Calculated properties

β-Si3N4(0001) with 6.0 NH2 and 6.0 NH per nm², Cl atom (in Cl4W; bonded to W; one of 4 alike) of the adsorbed product of the step N-H* + WCl5 → N-WCl4* + HCl, coverage 0.67 per nm²
functional: PBEsol ΔSCF on r²SCAN+rVV10 geometries
remark: not checked against measurements; the product may have lower forms
chemical shift ΔE_b of the chlorine 2p3/2 binding energy relative to chlorine bonded to hydrogen in HCl vapour: -5.32 eV

4H-SiC, point defect In_{Si}, 4H, hex. Si site, net charge -1, 1E+20 defects/cc, excl. free-carrier scattering, orientation avg.
functional: r²SCAN + T-matrix and Boltzmann transport
remark: this method missed its lab check on dopants that give free carriers; the defect's scattering is probably a little low
κ_ph at 300 K for a 20 nm phonon-boundary scattering length: 25.7 W m-1 K-1
κ_ph at 300 K for a 100 nm phonon-boundary scattering length: 54.9 W m-1 K-1
κ_ph at 300 K for a 1000 nm phonon-boundary scattering length: 88.4 W m-1 K-1

Cl-substituted a-InGaZnO4 (initially bare, 0.9 O nm⁻² replaced, 2 Cl for each), 1.16 nm² surface cell
functional: HSE06//r²SCAN+rVV10
remark: one patch of a glass that a learned potential made
E_HOMO of the slab's top half (vs. vacuum level): -8.11 eV
conduction band minimum of the slab's upper half relative to vacuum: -5.19 eV

hydroxylated wurtzite ZnO(0001), with 5.6 bridging OH per nm², reaction MoO2Cl2 → MoO2Cl* + Cl*, 1.08 nm² cell
functional: optB88-vdW//r²SCAN+rVV10
remark: r2SCAN+rVV10 missed its lab check on barriers; a higher saddle may lie on the way; a lower path may exist; other bonds change too; the polar slab has an unscreened field
TS energy relative to separated reactants: -3.13 eV

single Ru adatom on Ru(0001), with a full layer of H in fcc hollows
functional: transition-state theory on r²SCAN+rVV10
remark: this method missed its lab check on barriers; the adatom is metastable, as it's lower once it enters or rearranges the surface; it has partly or wholly broken a bond of the surface; functionals disagree on its spin
rate constant k_hop(25 °C) per path, easiest direction: 1.6e+06 s⁻¹
rate constant k_hop(100 °C) per path, easiest direction: 2.6e+07 s⁻¹
rate constant k_hop(250 °C) per path, easiest direction: 6.5e+08 s⁻¹
rate constant k_hop(400 °C) per path, easiest direction: 3.8e+09 s⁻¹

dual cation-doped m-HfO2 (P21/c) with Y on 3.12% and Gd on 3.12% of cation sites and charge-compensating vacancies on 1.56% of O sites, stress-free, Hf30YGdO63 SQS supercell, one configuration
functional: r²SCAN
ε_r^S (static, mean): 17.6
minimum principal static dielectric constant (clamped, constant strain): 14.8
intermediate principal low-frequency dielectric constant at constant strain, ionic plus electronic: 18.4
maximum principal static dielectric constant, strain-clamped: 19.7

gaseous MoOCl4, name: tetrachlorooxomolybdenum
functional: r²SCAN-D4//ωB97X-D3(BJ)
remark: not checked against measurements
vertical ionisation energy (VIE): 10.43 eV
first adiabatic ionization energy: 10.06 eV
electron affinity at the fixed neutral geometry: 3.75 eV
adiabatic electron affinity E_ea: 4.06 eV
VDE (anion): 4.13 eV

reaction BCl(NH3)(g) + e⁻ → BCl⁻(g) + NH3(g)
functional: ωB97M-V//ωB97X-D3(BJ)
remark: not checked against measurements
thermodynamic threshold (T = 0 K): 0.34 eV

a vacancy of Ta in amorphous Ta39Al14N47, mean over sites
functional: RPBE on r²SCAN geometries
remark: not checked against measurements; a learned potential made the glass; sites were chosen for an easy hop of the host's atom
formation energy referenced to bulk Ta: 2.17 eV

bcc W(110)/bcc W(110) contact with a bcc Ta(110) interlayer 4 atomic planes thick, bottom → top, ε_max = 2.7%, close-packed rows ∥
functional: PBEsol + Landauer transport
remark: the same calculation in r2SCAN missed its lab check on sharp joins of pure metals; an idealized interface
area-specific resistance: 1.13 fΩ m²
mean electron reflectivity: 49.8 %
Landauer–Büttiker conductance per unit area: 0.4399 ×10¹⁵ S/m²

P42/nmc tetragonal HfO2 containing 3.12% silicon on the metal sites, stress-free, Hf31SiO64 SQS supercell, one configuration
functional: r²SCAN
remark: not checked against measurements; the tetragonal cell is distorted, and is tetragonal only on average; the cell is held, and may deform if free
one third of the trace of the optical dielectric tensor: 4.58

an O vacancy near the interface of amorphous HfO2 on amorphous In3GaZn2O8, 0.5 Å into the amorphous In3GaZn2O8 from interface 1, total charge 0, reaction: the O vacancy + H2 → 2 H on its cations
functional: RPBE
remark: one path at one site in one model; not checked against measurements
forward energy barrier: 1.10 eV
reverse barrier: 0.78 eV
energy of reaction (final minus initial state): 0.33 eV

clean silicon (001) surface with a 2×1 reconstruction, reaction Si3H8(g) → SiH(SiH3)2* + H* (dissociative adsorption; SiH(SiH3)2 goes to the Ge atom and H to the Si atom) at the two atoms of one dimer (bare Si and bare Ge), 2.36 nm² surface cell
functional: RPBE//r²SCAN+rVV10
remark: r2SCAN+rVV10 missed its lab check on barriers
activation barrier from the adsorbed state: 0.29 eV
transition state energy with respect to the isolated reactants: 0.44 eV
reverse barrier: 1.61 eV
max(E_j − E_i) over all states i and later states j of the reaction path: 0.44 eV

AlN(0001), with NH2 on three in four of the top Al atoms and NH3 on the rest, after adsorbing 8.0 HF per nm², removal of one surface atom as NH3(g), 1.00 nm² cell
functional: rev-vdW-DF2//r²SCAN+rVV10
remark: not checked against measurements; an upper bound; the polar slab has an unscreened field
lowest-energy removal cost among the sites examined, any ligands taken off the surface: 0.50 eV

second transition state in the aqueous cleavage of the In-O bond of In(OH)2(H2O)-OSi(OH)3 (a cluster model of a silicate of In) by F⁻, 3 further explicit waters, etchant at 1 mol/L, a path on which the metal first binds the new group; at this point: 2 H transfers
functional: B3LYP-D4/C-PCM
In–O distance to the leaving group: 2.244 Å
imag. freq. (abs. value): 242 1/cm

extra magnesium atom in phosphosilicate glass with a 1:8 P-to-Si ratio, net charge 0, mean of per-cell minimum-energy sites
functional: r²SCAN
remark: the glass is a bond-switching model
Bader charge on the Mg atom: 1.78 e
total magnetization: 0 Bohr magnetons